Calculated properties

formula, case, functional, remark, Arrhenius activation energy of molecular desorption (250 °C) [eV], log10 of the prefactor of molecular desorption in s⁻¹ (250 °C), log10 of the rate constant of molecular desorption in s⁻¹ (150 °C), log10 of the rate constant of molecular desorption in s⁻¹ (250 °C), log10 of the rate constant of molecular desorption in s⁻¹ (350 °C), log10 of the rate constant of molecular desorption in s⁻¹ (450 °C)
a-SiO2 with a surface OH coverage of 4.1 per nm², "isopropoxodimethylaluminium adsorbed, cell footprint 1.45 nm²", transition-state theory on r²SCAN+rVV10, not checked against measurements; one patch of a glass that a learned potential made; the reference surface relaxed to a lower form; the slab has a lower form, 1.76, 20.6, -0.5, 3.6, 6.3, 8.2